Computed values

clean Cu(100), C atom (bonded to 3 H and Si; one of 3 alike) of intact adsorbed SiMe3(NMe2), θ = 0.99 nm⁻² | PBEsol ΔSCF on r2SCAN+rVV10 geometries (remark: its lab check passed, but had no case like this; the hole is probably overscreened in this small cell) | C 1s BE (vs. E_F, one-point calibration to experiment) 284.36 eV
rutile germanium dioxide, As-for-Ge substitution complexed with a missing O atom, charge 0, spin 1/2, about Cs symmetry, nucleus: Ge with 5 O at 1.87 to 1.96 Å, with the most spin | PBEsol on HSE06 geometries (remark: this charge is never the stable one) | ⁷³Ge quadrupolar coupling constant 19.0 MHz | net spin within the atom's Voronoi cell 0.324 electrons
gallium zinc oxide (amorphous, 2 Ga per 1 Zn), Zn atom (neighbours O at 1.90, 1.94 and 1.99 Å; H at 1.73 Å; nearest metal Ga at 2.63 Å; 1.73 Å from the defect) at an O vacancy with one H 2.8 Å away (charge -1; as H on metal; the missing O was bonded to 2 Ga and 1 Zn; the metals nearest to the vacant site are Ga at 1.5 Å, Ga at 1.5 Å, Zn at 2.6 Å, Ga at 3.5 Å and Zn at 3.5 Å) | DFT (r2SCAN) (remark: such values missed their lab check; a learned potential made the glass; metals trap two of the electrons) | ⁶⁷Zn quadrupole coupling C_Q (eQV_zz/h) -19.6 MHz | electric field gradient asymmetry parameter 0.74
pristine monoclinic ZrO2(-111), C atom (in C2H6N; bonded to 3 H and N; C-N 1.43 Å) of the adsorbed product of the step Hf(NMe2)3* → Hf(NMe2)2* + NMe2* (earlier: Hf(NMe2)4 dissociates at its bond to NMe2), θ = 0.75 nm⁻² | r2SCAN ΔSCF on r2SCAN+rVV10 geometries (remark: not checked against measurements; the product may have lower forms) | carbon 1s core-electron binding-energy shift relative to C bonded to 3 H and N in gaseous Hf(NMe2)4, averaged over 8 such atoms 0.18 eV | ΔBE_initial(C 1s) vs. C bonded to 3 H and N in gas-phase Hf(NMe2)4, 8-atom mean 1.54 eV | final-state relaxation contribution to the C 1s BE shift with respect to C bonded to 3 H and N in the gas-phase tetrakis(dimethylamido)hafnium molecule, averaged over 8 such atoms -1.36 eV
gallium zinc oxide (amorphous, 1 Ga per 1 Zn), Ga atom (bonded to 4 O; 3.57 Å from the defect) at an O vacancy holding two H (charge +2; as one H on metal and a hydroxyl; the missing O was bonded to 2 Ga and 1 Zn; nearest metals Zn at 1.7 Å, Ga at 1.8 Å, Ga at 3.0 Å, Ga at 3.1 Å and Ga at 3.6 Å) | DFT (r2SCAN) (remark: not checked against measurements; a learned potential made the glass; includes a lasting rearrangement of the glass; without the cell's charged background, about 0.2 eV higher per unit of positive charge; with the core hole its sign may differ) | Ga 1s binding energy shift without final-state effects, relative to the Ga average in the defect-free film 0.18 eV | initial-state Ga 1s core-level binding energy shift relative to the same atom in the defect-free structure 0.37 eV
pristine monoclinic HfO2(001), N atom (bonded to 3 F) of intact adsorbed NF3, θ = 0.95 nm⁻² | r2SCAN+rVV10 (remark: the surface is metastable, as it has a lower form; at best metastable, as a reacted form is lower) | N-F bond length (min) 1.34 Å | length of the longest nitrogen–fluorine bond 1.53 Å | height above the topmost non-hydrogen atom of the adsorbate-free surface 1.8 Å
one adsorbed Co atom on an Ta(100) substrate | RPBE (remark: the same calculation in r2SCAN+rVV10 missed its lab check on metal adatoms) | adatom adsorption energy E_ads (gas-phase atom as zero, negative if bound) -4.770 eV
wurtzite aluminum nitride, B-for-Al substitution complexed with a Sc-for-Al substitution, most favourable atomic arrangement for each defect charge | hybrid DFT (HSE06) (remark: not checked against measurements) | change in defect formation energy at -1.5% volumetric strain under hydrostatic deformation, charge state -1, Fermi level at the VBM -32 meV | change in defect formation energy at +1.5% volumetric strain under hydrostatic deformation, charge state -1, Fermi level at the VBM 26 meV | ΔE_form (-2% biaxial strain, (001) plane, q = -1, E_F at VBM) 241 meV | ΔE_form (+2% biaxial strain, (001) plane, q = -1, E_F at VBM) -323 meV | E_form(ε = -1%) − E_form(ε = 0), uniaxial σ ∥ [100], q = -1, E_F = E_V, lowest-energy orientation 31 meV | E_form(ε = +1%) − E_form(ε = 0), uniaxial σ ∥ [100], q = -1, E_F = E_V, lowest-energy orientation -82 meV
Y–Gd co-doped polar o-phase ZrO2 (Pca2_1) with Y on 3.12% and Gd on 3.12% of cation sites, compensated by vacancies on 1.56% of O sites, fully relaxed (zero stress), one Zr30YGdO63 SQS realization, single ferroelectric domain, Voigt axes 1 ∥ long lattice vector and 3 ∥ P counted from fluorite | DFT (r2SCAN) (remark: not checked against measurements) | piezoelectric modulus d33 -1.9 pm/V | piezoelectric modulus d31 -2.8 pm/V | piezoelectric modulus d32 -3.2 pm/V | piezoelectric modulus d15 -3.4 pm/V | piezoelectric modulus d24 8.7 pm/V | d33,f (clamped film, along c) -3.76 pm/V
ZnF2(110) with one added ZnF2 unit, ligand transfer F* + AlCl(CH3)2 → CH3* + AlFCl(CH3), which hands CH3 to the added Zn atom (originally bonded to 5 F), periodic surface cell, 1.65 nm² in area | transition-state theory on r2SCAN+rVV10 (remark: this method missed its lab check on barriers; a higher saddle may lie on the way; a surface atom is also pulled from its site; the products lie above the transition state) | log10 of the rate constant (s⁻¹) from the adsorbed state at 150 °C 7.9 | log10 of the rate constant (s⁻¹) from the adsorbed state at 250 °C 8.8 | log10 of the rate constant (s⁻¹) from the adsorbed state at 350 °C 9.5
Rh(acac) adsorbed on Rh(100), acac: acetylacetonate | r2SCAN+rVV10//rev-vdW-DF2 (remark: the same calculation in rev-vdW-DF2 missed its lab check) | E_form using solid Rh and CH4, H2O and H2 gases as references 4.72 eV
otherwise clean Si0.5Ge0.5(001)-(2×1) coherently strained to Si (−2.0% strain), reaction Si2H5* → SiH2* + SiH3* (decomposition of an adsorbed fragment; the group's SiH3 moves to a surface Si atom that is two bonds from its site, and its Si atom bonds to a surface Ge atom that is two bonds from its site) at the two atoms of one dimer (Si-Si2H5 and Si-H), slab model with a 2.36 nm² lateral cell | HSE06-D3(BJ)//r2SCAN+rVV10 (remark: r2SCAN+rVV10 missed its lab check on barriers; a lower path may exist; one random arrangement of the alloy; other bonds change too; the product isn't quite the equation's; the reference surface isn't in its lowest form) | reverse reaction barrier 0.23 eV
Si (silicon) (Fd-3m, cubic), O_Si at the 60° perfect dislocation, Burgers vector 1/2⟨110⟩, line along ⟨110⟩, glide plane (111), core structure: glide set, with a 5/7 ring and its core atoms paired along the line, one defect per 15.4 Å of line | DFT (r2SCAN) (remark: this method missed its lab check; the clean dislocation would itself be charged) | segregation energy to the dislocation for charge state 0, sign chosen so that positive means attraction 2.96 eV
CuAl2 (copper dialuminide) (I4/mcm, tetragonal), silver atoms randomly occupying aluminum lattice sites, 9% of Al sites, equivalent to 6.2 per 100 total lattice sites | DFT (PBEsol) | density 5.06 g/cc | volume change relative to the perfect crystal with the same number of lattice sites (uncertainty at least 0.5 percentage points) 0.1 %
alpha-alumina, Si-for-Al substitution complexed with an O self-interstitial, charge 0, spin 1/2, about C1 symmetry, nucleus: Si with 6 O at 1.70 to 1.95 Å, part of the defect, 3.72 Å from the atom with the most spin | hybrid DFT (HSE06) (remark: this charge is never the stable one; the isotropic part lacks core polarization) | eigenvalue of A(²⁹Si) closest to zero -12.4 MHz | ²⁹Si principal hyperfine coupling constant (intermediate in magnitude) -12.4 MHz | largest-magnitude principal value of the ²⁹Si hyperfine tensor -16.0 MHz
wurtzite GaN co-doped with Mg (16.7% of cation sites) and Zr (16.7% of cation sites), +2% biaxially strained (0001) film, disorder represented by a single Ga32Mg8Zr8N48 SQS, concerted polarization flip through the flat-layered hexagonal structure | DFT (PBEsol) (remark: the same calculation in r2SCAN+rVV10 missed its lab check; real films switch at far lower fields) | intrinsic coercive field from the maximum slope of the switching path, forward 19.3 MV/cm | intrinsic coercive field for backward switching, from the steepest slope of the energy path 19.3 MV/cm
reaction Hf(CH3O)(MeCp)(CH3)* → Hf(CH3O)(CH3)* + (MeCp)* on Hf/N-terminated HfN(100) | optB88-vdW//rev-vdW-DF2 (remark: this method puts whole depositions too far uphill) | reaction energy at infinite separation of the adsorbed species 0.55 eV
exit-channel complex of the protolysis TaH3I2(g) + H2(g) → TaH4I(g) + HI(g), total electron spin 0 | ωB97X-D3(BJ) | separation of the hydrogen and iodine atoms between which the reaction forms a bond 1.62 Å | H-I MBO (bond formed on reaction) 0.94
SiH(CH3)3* dissociation to Si(CH3)3* + H* on CH3/Ru(0001) with 5.9 CH3 species/nm², slab area 1.02 × 10⁻¹⁴ cm² per cell | r2SCAN+rVV10//rev-vdW-DF2 (remark: the same calculation in rev-vdW-DF2 missed its lab check on clean surfaces' barriers; any barrier to entering the layer is left out) | transition-state energy referenced to the vapour-phase reactant -0.39 eV
ZB gallium arsenide, Ag-for-Ga substitution, charge -1, spin 1/2, about C1 symmetry, nucleus: As with 3 Ga at 2.40 to 2.43 Å and 1 Ag at 2.51 Å, 4.09 Å from the atom with the most spin | hybrid DFT (HSE06) (remark: sensitive to the k-mesh; the isotropic part lacks core polarization; in a test radical the isotropic part was over 25% off the all-electron value) | ⁷⁵As isotropic hyperfine coupling constant a_iso 23.2 MHz | axial component T of the As-75 hyperfine tensor (A∥ = a_iso + 2T) 20.1 MHz
β-Si3N4(0001) with 6.0 NH2 and 6.0 NH per nm², reaction N-ZrCl(NH2)2* + NH3 → N-Zr(NH2)3* + HCl (co-reactant's ligand exchange; following N-H* + ZrCl4 → N-ZrCl3* + HCl and then N-ZrCl3* + NH3 → N-ZrCl2(NH2)* + HCl and then N-ZrCl2(NH2)* + NH3 → N-ZrCl(NH2)2* + HCl; the grafted Zr is bonded to one N and three NH2 of the surface), 1.50 nm² cell | transition-state theory on HSE06-D3(BJ)//r2SCAN+rVV10 (remark: r2SCAN+rVV10 missed its lab check on barriers; the products lie above the transition state) | log10 of the rate constant (s⁻¹) for reaction from the adsorbed state at 300 °C 4.4 | log10 of the rate constant (s⁻¹) for reaction from the adsorbed state at 400 °C 5.5
Ni(CO)4(ads) → Ni(CO)3(ads) + CO(ads) on the Si-terminated (111) surface of NiSi2 at a CO precoverage of 5.2 nm⁻², slab area 1.15 × 10⁻¹⁴ cm² per cell | r2SCAN+rVV10//rev-vdW-DF2 (remark: the same calculation in rev-vdW-DF2 missed its lab check on clean surfaces' barriers; the surface itself rearranges) | barrier height from the adsorbed reactant to the transition state 0.53 eV | ΔE_a,app (covered − clean), with gas-phase reference states -0.04 eV
indium zinc oxide (amorphous, 1 In per 5 Zn), O atom (bonded to 1 In and 3 Zn; 3.60 Å from the defect) at interstitial H (charge +1; as a hydroxyl; nearest metals Zn at 2.2 Å, Zn at 2.4 Å, Zn at 2.4 Å, Zn at 2.7 Å and In at 2.7 Å) | HSE06 on r2SCAN geometries (remark: such values missed their lab check; a learned potential made the glass; includes a lasting rearrangement of the glass; the sign means little, as η is near 1) | C_Q(¹⁷O) 2.47 MHz
tetragonal SrTiO3 (I4/mcm), Mo on Ti's site, net spin 1 μB at charge +1 and 2 μB at charge 0 | HISS (remark: depends on the cell's size; may include a distortion of the host itself; this method missed its lab check) | E(+/0) - E_VBM 3.10 eV | E_CBM - E(+/0) 0.96 eV